r2SCAN+rVV10 gives SiCl<sub>4</sub> on fluorinated monoclinic HfO<sub>2</sub>(-111) with 18.3 F/nm² (coverage 0.76 per nm², intact) (remark: not checked against measurements; the surface is metastable, as it has a lower form) an adsorption energy (negative if bound) of -0.46 eV. HSE06-D3//r2SCAN+rVV10 gives H<sub>2</sub>S on amorphous SiO<sub>2</sub> (4.1 F per nm²) (coverage 0.69 per nm², intact) (remark: not checked against measurements; one small patch, and a learned potential made the glass; the surface is metastable, as it has a lower form) an adsorption energy (negative if bound) of -0.35 eV.